With r2SCAN, we obtain for CsTlZn2P2 (P-3m1) a frequency of the lowest Γ-point optical mode (negative values denote imaginary frequencies) of 33.90 cm-1.